crystal; symmetry; method; result
Ba2La2SbAs; Cmcm; vdW-DF3-opt2; density of states N(E) averaged over approximately EF ± 0.4 eV 1.052 states/eV per atom
titanium manganese oxide (TiMnO₄); No. 119; PBEsol+DMFT; "highest long-lived on-site d-electron moment in the paramagnetic (PM) phase 2.929 Bohr magnetons; max. instantaneous d moment 3.137 Bohr magnetons"